Calculated properties

r2SCAN+rVV10 run on HCl-exposed hydroxylated m-ZrO2(-111) (starting surface 4.5 bridging OH/nm², HCl uptake 6.0 per nm²), cell area 1.33 nm² (remark: a rebuilt layer, which a real surface needn't reach) finished: average Bader charge, before surface modification, on surface O atoms that receive 1 added H = -1.28 e, mean QTAIM (Bader) atomic charge of surface O in the modified surface, 1 added H attached = -1.29 e, mean interatomic distance, prior to modification, along the O–Zr back bonds that stay intact, for surface O binding 1 added H = 2.139 Å, mean bond distance from surface O carrying 1 added H to its back-bonded Zr neighbours, intact bonds, after modification = 2.275 Å
r2SCAN+rVV10 run on bare Cu(110) following sulfur adsorption, 1.4 × 10¹⁴ cm⁻² S added, cell area 0.72 nm² finished: average Bader charge, before surface modification, on surface Cu atoms that receive 1 added S = -0.01 e, mean QTAIM (Bader) atomic charge of surface Cu in the modified surface, 1 added S attached = 0.15 e, mean d(Cu–Cu) of intact back bonds, pre-modification, surface Cu receiving 1 added S = 2.484 Å, average length of the unbroken Cu–Cu back bonds after surface modification, for surface Cu atoms with 1 added S attached = 2.510 Å
r2SCAN+rVV10 run on NiAl(110) surface carrying 4.3 adsorbed nitrogen atoms per nm², with no adsorbates beforehand, cell area 0.92 nm² (remark: a rebuilt layer, which a real surface needn't reach) finished: average Bader charge, before surface modification, on surface Al atoms that receive 1 added N = 1.61 e, mean QTAIM (Bader) atomic charge of surface Al in the modified surface, 1 added N attached = 1.99 e, mean interatomic distance, prior to modification, along the Al–Ni back bonds that stay intact, for surface Al binding 1 added N = 2.495 Å, mean bond distance from surface Al carrying 1 added N to its back-bonded Ni neighbours, intact bonds, after modification = 2.539 Å
r2SCAN+rVV10 run on β-Si3N4(0001) with 6.0 NH2 and 6.0 NH per nm², after adsorbing 5.3 HCl per nm², 1.50 nm² cell finished: mean net Bader charge before modification, lifted surface N atoms bonded to 2 added H atoms = -1.57 e, average Bader charge after modification on lifted surface N bonded to 2 added H = -1.13 e
r2SCAN+rVV10 run on bare HfO2(001) (monoclinic, rearranged, 8.5 HBr adsorbed per nm²), cell area 1.05 nm² (remark: a rebuilt layer, which a real surface needn't reach) finished: average Bader charge, before surface modification, on surface O atoms that receive 1 added H = -1.28 e, mean QTAIM (Bader) atomic charge of surface O in the modified surface, 1 added H attached = -1.31 e, mean interatomic distance, prior to modification, along the O–Hf back bonds that stay intact, for surface O binding 1 added H = 1.976 Å, mean bond distance from surface O carrying 1 added H to its back-bonded Hf neighbours, intact bonds, after modification = 2.098 Å
r2SCAN+rVV10 run on initially bare AlN(10-10), after adsorbing 8.6 F per nm², 0.93 nm² cell (remark: a rebuilt layer, which a real surface needn't reach) finished: mean net Bader charge before modification, lifted surface Al atoms bonded to 2 added F atoms = 2.43 e, average Bader charge after modification on lifted surface Al bonded to 2 added F = 2.57 e
r2SCAN+rVV10 run on Al2O3 (amorphous, initially bare) after HCl adsorption to a surface coverage of 5.4 per square nanometer, cell area 1.11 nm² (remark: a rebuilt layer, which a real surface needn't reach; one patch of a glass that a learned potential made) finished: mean net Bader charge before modification, lifted surface Al atoms bonded to 2 added Cl atoms = 2.57 e, average Bader charge after modification on lifted surface Al bonded to 2 added Cl = 2.53 e, Al–O bond length before modification, averaged over the intact back bonds of raised surface Al bonded to 2 added Cl = 1.719 Å, mean intact Al–O back-bond length after modification for a raised surface Al atom bound to 2 added Cl = 1.829 Å
r2SCAN+rVV10 run on Si(110):H (one H per top Si atom) after 0.8 nm⁻² of the H is displaced by Cl, cell area 1.25 nm² finished: average Bader charge, before surface modification, on surface Si atoms that receive 1 added Cl = 0.67 e, mean QTAIM (Bader) atomic charge of surface Si in the modified surface, 1 added Cl attached = 0.53 e, mean d(Si–Si) of intact back bonds, pre-modification, surface Si receiving 1 added Cl = 2.346 Å, average length of the unbroken Si–Si back bonds after surface modification, for surface Si atoms with 1 added Cl attached = 2.344 Å
r2SCAN+rVV10 run on bare W(110) following oxygen adsorption, 3.5 × 10¹⁴ cm⁻² O added, cell area 0.85 nm² finished: average Bader charge, before surface modification, on surface W atoms that receive 1 added O = -0.07 e, mean QTAIM (Bader) atomic charge of surface W in the modified surface, 1 added O attached = 0.30 e, mean d(W–W) of intact back bonds, pre-modification, surface W receiving 1 added O = 2.717 Å, average length of the unbroken W–W back bonds after surface modification, for surface W atoms with 1 added O attached = 2.736 Å
r2SCAN+rVV10 run on hydroxylated (010) face of beta-Ga2O3, bearing 5.8 terminal and 5.8 bridging OH per square nanometer, onto which 0.7 HF per square nanometer have been adsorbed, cell area 1.37 nm² finished: average Bader charge, before surface modification, on surface O atoms that receive 1 added H = -1.26 e, mean QTAIM (Bader) atomic charge of surface O in the modified surface, 1 added H attached = -1.21 e
r2SCAN+rVV10 run on initially bare amorphous InGaZnO4, after adsorbing 6.0 HCl per nm², 1.16 nm² cell (remark: a rebuilt layer, which a real surface needn't reach; one patch of a glass that a learned potential made) finished: average Bader charge, before surface modification, on surface Zn atoms that receive 2 added Cl = 1.28 e, mean QTAIM (Bader) atomic charge of surface Zn in the modified surface, 2 added Cl attached = 1.26 e, mean interatomic distance, prior to modification, along the Zn–O back bonds that stay intact, for surface Zn binding 2 added Cl = 2.065 Å, mean bond distance from surface Zn carrying 2 added Cl to its back-bonded O neighbours, intact bonds, after modification = 1.943 Å
r2SCAN+rVV10 run on fluorinated wurtzite-phase ZnO(10-10) in a rearranged configuration with surface fluorine, at an adsorbed HF loading of 0.7/nm², cell area 1.34 nm² (remark: a rebuilt layer, which a real surface needn't reach) finished: average Bader charge, before surface modification, on surface Zn atoms that receive 1 added F = 1.36 e, mean QTAIM (Bader) atomic charge of surface Zn in the modified surface, 1 added F attached = 1.40 e, mean back-bond length before the modification step for surface zinc that takes up 1 added F (only bonds to fluorine and oxygen that remain intact) = 1.957 Å, avg. length of intact Zn–F/Zn–O back bonds, after modification, surface Zn with 1 added F = 2.029 Å
r2SCAN+rVV10 run on bare Mo(100) following chlorine adsorption, 5.1 × 10¹⁴ cm⁻² Cl added, cell area 0.79 nm² (remark: a rebuilt layer, which a real surface needn't reach; r2SCAN+rVV10's magnetism here may be an artefact) finished: average Bader charge, before surface modification, on surface Mo atoms that receive 1 added Cl = -0.10 e, mean QTAIM (Bader) atomic charge of surface Mo in the modified surface, 1 added Cl attached = 0.25 e, mean d(Mo–Mo) of intact back bonds, pre-modification, surface Mo receiving 1 added Cl = 2.692 Å, average length of the unbroken Mo–Mo back bonds after surface modification, for surface Mo atoms with 1 added Cl attached = 2.864 Å
r2SCAN+rVV10 run on RuAl(110) surface carrying 8.0 adsorbed oxygen atoms per nm², with no adsorbates beforehand, cell area 1.00 nm² (remark: a rebuilt layer, which a real surface needn't reach; r2SCAN+rVV10's magnetism here may be an artefact) finished: average Bader charge, before surface modification, on surface Al atoms that receive 2 added O = 1.72 e, mean QTAIM (Bader) atomic charge of surface Al in the modified surface, 2 added O attached = 2.10 e, mean interatomic distance, prior to modification, along the Al–Ru back bonds that stay intact, for surface Al binding 2 added O = 2.571 Å, mean bond distance from surface Al carrying 2 added O to its back-bonded Ru neighbours, intact bonds, after modification = 2.666 Å
r2SCAN+rVV10 run on originally pristine α-quartz SiO2(0001) siloxane surface that has adsorbed 3.5 HF per square nanometer, cell area 1.44 nm² (remark: a rebuilt layer, which a real surface needn't reach) finished: mean net Bader charge before modification, lifted surface O atoms bonded to 1 added H atoms = -1.67 e, average Bader charge after modification on lifted surface O bonded to 1 added H = -1.43 e, O–Si bond length before modification, averaged over the intact back bonds of raised surface O bonded to 1 added H = 1.608 Å, mean intact O–Si back-bond length after modification for a raised surface O atom bound to 1 added H = 1.609 Å
r2SCAN+rVV10 run on initially bare bixbyite In2O3(111), after replacing 10.1 O per nm² by S, cell area 1.78 nm² (remark: a rebuilt layer, which a real surface needn't reach) finished: mean net Bader charge before modification, lifted surface In atoms bonded to 4 added S atoms = 1.89 e, average Bader charge after modification on lifted surface In bonded to 4 added S = 1.33 e
r2SCAN+rVV10 run on initially bare Al(110), after adsorbing 8.9 H per nm², 0.90 nm² cell (remark: a rebuilt layer, which a real surface needn't reach) finished: mean net Bader charge before modification, lifted surface Al atoms bonded to 5 added H atoms = -0.07 e, average Bader charge after modification on lifted surface Al bonded to 5 added H = 2.27 e, mean length before the modification step of the back bonds to aluminum that remain intact, at a lifted surface aluminum atom bonded to 5 of the added hydrogen atoms = 2.821 Å, average length of the intact Al–Al back bonds after surface modification, for a lifted surface Al bonded to 5 added H = 2.981 Å
r2SCAN+rVV10 run on surface obtained by adsorbing 6.2 HCl per nm² on the bare (111) face of bixbyite-structured Y2O3, cell area 1.94 nm² (remark: a rebuilt layer, which a real surface needn't reach) finished: average Bader charge, before surface modification, on surface O atoms that receive 1 added H = -1.45 e, mean QTAIM (Bader) atomic charge of surface O in the modified surface, 1 added H attached = -1.37 e, mean interatomic distance, prior to modification, along the O–Y back bonds that stay intact, for surface O binding 1 added H = 2.199 Å, mean bond distance from surface O carrying 1 added H to its back-bonded Y neighbours, intact bonds, after modification = 2.364 Å
r2SCAN+rVV10 run on monolayer MoS2, after replacing 1.4 S per nm² by F, 1.40 nm² cell finished: average Bader charge, before surface modification, on surface Mo atoms that receive 1 added F = 1.33 e, mean QTAIM (Bader) atomic charge of surface Mo in the modified surface, 1 added F attached = 1.35 e, mean interatomic distance, prior to modification, along the Mo–S back bonds that stay intact, for surface Mo binding 1 added F = 2.403 Å, mean bond distance from surface Mo carrying 1 added F to its back-bonded S neighbours, intact bonds, after modification = 2.387 Å
r2SCAN+rVV10 run on initially unpassivated cubic TaN(100) with fluorine adsorbed to an areal density of 10.4 atoms/nm², cell area 0.77 nm² (remark: r2SCAN+rVV10's magnetism here may be an artefact; the slab may be too thin; the starting surface has a lower form) finished: average Bader charge, before surface modification, on surface Ta atoms that receive 1 added F = 1.90 e, mean QTAIM (Bader) atomic charge of surface Ta in the modified surface, 1 added F attached = 2.42 e, mean interatomic distance, prior to modification, along the Ta–N back bonds that stay intact, for surface Ta binding 1 added F = 2.189 Å, mean bond distance from surface Ta carrying 1 added F to its back-bonded N neighbours, intact bonds, after modification = 2.203 Å
r2SCAN+rVV10 run on GaAs(110) surface carrying 17.7 adsorbed chlorine atoms per nm², with no adsorbates beforehand, cell area 1.35 nm² (remark: a rebuilt layer, which a real surface needn't reach) finished: average Bader charge, before surface modification, on surface As atoms that receive 1 added Cl = -0.63 e, mean QTAIM (Bader) atomic charge of surface As in the modified surface, 1 added Cl attached = 0.44 e, mean interatomic distance, prior to modification, along the As–Ga back bonds that stay intact, for surface As binding 1 added Cl = 2.417 Å, mean bond distance from surface As carrying 1 added Cl to its back-bonded Ga neighbours, intact bonds, after modification = 2.473 Å
r2SCAN+rVV10 run on rutile-type TiO2(110) slab with 2.6 HF per nm² adsorbed on its originally bare surface, cell area 1.15 nm² (remark: a rebuilt layer, which a real surface needn't reach; sensitive to the slab's thickness) finished: average Bader charge, before surface modification, on surface Ti atoms that receive 1 added F = 2.33 e, mean QTAIM (Bader) atomic charge of surface Ti in the modified surface, 1 added F attached = 2.39 e, mean interatomic distance, prior to modification, along the Ti–O back bonds that stay intact, for surface Ti binding 1 added F = 1.961 Å, mean bond distance from surface Ti carrying 1 added F to its back-bonded O neighbours, intact bonds, after modification = 1.974 Å
r2SCAN+rVV10 run on bare Pt(110) following chlorine adsorption, 9.2 × 10¹⁴ cm⁻² Cl added, cell area 0.87 nm² (remark: its electronic state is in doubt; r2SCAN+rVV10's magnetism here may be an artefact) finished: average Bader charge, before surface modification, on surface Pt atoms that receive 1 added Cl = -0.03 e, mean QTAIM (Bader) atomic charge of surface Pt in the modified surface, 1 added Cl attached = 0.21 e, mean d(Pt–Pt) of intact back bonds, pre-modification, surface Pt receiving 1 added Cl = 2.706 Å, average length of the unbroken Pt–Pt back bonds after surface modification, for surface Pt atoms with 1 added Cl attached = 2.743 Å